one H2O molecule on free-standing monolayer h-BN with a ten-atom hole (two fused rings) whose 8 rim atoms each carry one H, the relaxed defect's two sides differ, and one is called the upper
functional: rev-vdW-DF2 on r2SCAN+rVV10 geometries
remark: r2SCAN+rVV10 missed its lab check on the few such cases measured; the molecule can also react with the sheet; partly strain, at r2SCAN+rVV10's lattice constant; only a gas that has settled in a well meets a barrier
energy relative to the free gas (at the transition state for passing through): -0.239 eV

single H2 molecule on a suspended graphene membrane with a nanopore left by one missing six-membered ring and 6 nitrogen atoms replacing the rim carbons
functional: HSE06-D3(BJ) on r2SCAN+rVV10 geometries
remark: r2SCAN+rVV10 missed its lab check on the few such cases measured; the molecule can also react with the sheet; partly strain, at r2SCAN+rVV10's lattice constant
energy relative to the free gas (at the transition state for passing through): 0.079 eV
barrier to pass through the sheet from its physisorption well: 0.181 eV